Calculated properties

- Y3CuSnS7 in P63, +2% biaxial strain in the (0001) plane: r2SCAN meta-GGA ε_s 16